{"formula": "rhombohedral ordered Nd2Zr1.5Ti0.5O7", "sg": "R-3m, #166", "xc": "DFT (r2SCAN)", "V/N [Å³/atom]": 13.6}
{"formula": "tetragonal Zr2CoPt3Si4", "sg": "P-4m2, #115", "xc": "DFT (r2SCAN)", "N_4d(E_F) of Zr in states/(eV·Zr atom)": 0.25, "N_3d(E_F) of Co in states/(eV·Co atom)": 0.22, "N_5d(E_F) of Pt in states/(eV·Pt atom)": 0.066, "N_3p(E_F) of Si in states/(eV·Si atom)": 0.087}
{"formula": "triclinic BaAgCoF6", "sg": "P1, #1", "xc": "hybrid DFT (HSE06)", "largest absolute integrated magnetization in any Co atomic sphere [Bohr magnetons]": 3.17, "largest absolute integrated magnetization in any F atomic sphere [Bohr magnetons]": 0.14}
{"formula": "orthorhombic CaCl2·H2O", "sg": "Pnma, #62", "xc": "r2SCAN+rVV10", "average Bader volume of Ca [Å^3]": 12.8, "average Bader volume of O [Å^3]": 15.1, "average Bader volume of H [Å^3]": 2.0, "average Bader volume of Cl [Å^3]": 28.7}